DFT results

When cesium dithionate (P63mc) is calculated with r2SCAN shifted to the HSE06 gap, the optical absorption edge at 1 μm⁻¹ (direct transitions only) is 7.09 eV, the calculated energy difference ΔE (absorption onset minus band gap) is 0.14 eV, the optical absorption edge at 10 μm⁻¹ (direct transitions only) is 7.21 eV, the α_direct at λ = 589 nm is 0.00 per μm and the photovoltaic efficiency limit of a 0.5 μm film from direct optical transitions is 0.0 %.